{"formula": "minrecordite (CaZnC₂O₆)", "xc": "MS1", "mean electron mass [electron masses]": 0.99}
{"formula": "C₆F₆", "sg": "#14", "xc": "r2SCAN+D4", "mean electron mass [electron masses]": 0.68}
{"formula": "NaLa2O3H", "sg": "Immm", "xc": "rVV10", "mean electron mass [electron masses]": 0.83}
{"formula": "KAsHf₂O₆", "sg": "#38", "xc": "GLLB-SC", "mean electron mass [electron masses]": 1.98}
{"formula": "NaSrRhF₆", "sg": "#149", "case": "(0001) biaxial strain, ε_∥ = +2.4%, ε_⊥ = 0", "xc": "DFT-HSE06", "remark": "doubtful", "mean electron mass [electron masses]": 4.27}
{"formula": "Na2SeO4", "sg": "Cmcm", "case": "-0.75% uniaxial strain along [010]", "xc": "DFT-r2SCAN", "mean electron mass [electron masses]": 0.56}
{"formula": "LiSr₂AuO₄", "sg": "#123", "xc": "DFT-HSE06", "mean electron mass [electron masses]": 0.94}
{"formula": "R-Nb₂O₅", "case": "uniaxially strained by +2.4% along [001]", "experiment": "unstrained Nb2O5 (phase not stated): electron mass 3 m_e (density-of-states)", "xc": "DFT (LDA)", "mean electron mass [electron masses]": 0.64}